Simulation summary

As measured, unstrained Nb3Au (A15, Pm-3n) has a band gap of 0 eV (a metal, no gap). Nb3Au (Pm-3n) (+1.5% biaxial strain in the (111) plane) was studied in DFT-LDA, where its computed electronic band gap equals 0.00 eV.

Zr2Ni2Sn (Cmmm) (+1.5% biaxial strain in the (010) plane, other dimensions held) was studied in r²SCAN+SOC, where its electronic DOS in a window of about ±0.2 eV centered on the Fermi energy equals 0.610 states/eV per atom, its strain-induced change in total energy equals 6.855 meV/atom and its mean in-plane normal stress in the tension-positive convention equals 4.032 GPa.